Computed values

At the r²SCAN+U level, RbFe2F7 (P4/mmm) shows a magnetic moment of 0.00 μB per atom.

At the r²SCAN+rVV10 level, Br2 Co3 S2 (No. 115) shows a magnetic moment of 0.00 μB per atom.

According to DFT (r2SCAN), SrAu2F8 (I4/m) has a magnetic moment of 0.00 μB per atom.

According to DFT (PBE), Br1 Hg1 Li1 S1 (No. 51) has a magnetic moment of 0.00 μB per atom.

At the DFT (r2SCAN) level, LuMnZrF9 (P3m1) shows a magnetic moment of 0.42 μB per atom.

At the DFT (r2SCAN) level, Mn2NiPt (P4/mmm) shows a magnetic moment of 0.00 μB per atom.

At the DFT (r2SCAN) level, Cr1 Cu1 Fe2 S5 (No. 11) shows a magnetic moment of 0.00 μB per atom.

At the DFT (PBE) level, Be1 Pt1 Ta4 (No. 125) shows a magnetic moment of 0.00 μB per atom.